Calculations on a V_O–H pair near the Al₂O₃/GaN(0001) heterointerface (amorphous Al₂O₃ on GaN(000-1) (N face), interface no. 2, 1.1 Å from the interface into the Al₂O₃) with HISS (remark: one site in one model; the passivant doesn't stay bonded at the defect; includes a wider rearrangement of the stack; its depth differs with its charge; the same calculation in HSE06 missed its lab check) yield a transition level above valence band of GaN (+1/-1) of 3.93 eV. With HISS, we obtain for an N vacancy plus F close to the interface between SiO₂ and a polar face of GaN (5.9 Å inside GaN from interface 2, SiO₂/GaN on the (000-1) N face) (remark: one site in one model; a metastable level in HSE06; the same calculation in HSE06 missed its lab check) a transition level above valence band of GaN (+2/+1) of 3.42 eV and a transition level above valence band of GaN (+1/0) of 2.95 eV.